Calculated properties

r²SCAN run on CoInRhSc (F-43m) finished: density of states within about 0.4 eV of the Fermi level = 0.396 states/eV per atom
N12 run on Ni3RuY4 (P4/mmm), V_Y^{0} defect (next to 4 Ni and 4 Ru), 32-atom supercell finished: density of states within about 0.4 eV of the Fermi level = 0.677 states/eV per atom
GGA-PBEsol run on AgAu5 (Amm2), B_i^{0} defect, 36-atom supercell finished: density of states within about 0.4 eV of the Fermi level = 0.285 states/eV per atom
DFT-LDA run on Al2Ga6N7P (P3m1), As_N defect (site 3 of 7), 14.3% As substitution finished: density of states within about 0.4 eV of the Fermi level = 0.086 states/eV per atom